Calculated properties

Q: What does DFT (r2SCAN) give for the (001) surface of Ni4Cu4Zn (I4/mmm) (3.6 Å film)?
A: The work function is 4.9 eV.

Q: What does MS0 give for the (100) surface of MoCr4 (I4/m) (12.9 Å film)?
A: The work function is 4.3 eV.

Task: estimate the hybrid DFT (HSE06) result for the (001) facet of Ag8Cu (P-1, #2) (6.1-Å-thick slab) (remark: doubtful).
Answer: work function 4.1 eV

Q: What does hybrid DFT (HSE06) give for the (101) facet of Sr4CaZn (P4/mmm, #123) (11.5-Å-thick slab)?
A: The work function is 2.6 eV.